[r2SCAN+rVV10] rhombohedral TaNb2V2N5 [R3m, no. 160]: D(E) averaged from about 0.2 eV below to about 0.2 eV above E_F = 0.625 states/eV per atom
[LDA] hexagonal InB3N2P2 [P-6m2, no. 187]: D(E) averaged from about 0.2 eV below to about 0.2 eV above E_F = 0.064 states/eV per atom
[r2SCAN+rVV10] monoclinic CoNi3Si4 [Pm, no. 6], [010] axis strained uniaxially by +1%: D(E) averaged from about 0.2 eV below to about 0.2 eV above E_F = 0.272 states/eV per atom
[PBEsol] AgAu4In [P-6m2]: D(E) averaged from about 0.2 eV below to about 0.2 eV above E_F = 0.280 states/eV per atom